Simulation summary

We ran TASK on near-interface O vacancy in Al₂O₃/GaN(0001) (a-Al₂O₃/GaN(0001) Ga-face, interface 1, 2.7 Å into the a-Al₂O₃) (remark: one site in one model; shallow levels aren't counted; includes a wider rearrangement of the stack; a lower structure may be missing) and found that its defect charge q stable over the whole GaN bandgap is 2 e.

We ran HISS on an N dangling bond + H, backed by two Si, near the interface of Si₃N₄ on polar GaN faces (a-Si₃N₄/GaN(0001̄) N-face, interface 2, 2.5 Å into the a-Si₃N₄) (remark: one site in one model; shallow levels aren't counted; a lower structure may be missing; a form with H as a separate proton is probably lower) and found that its defect charge q stable over the whole GaN bandgap is 0.00 e.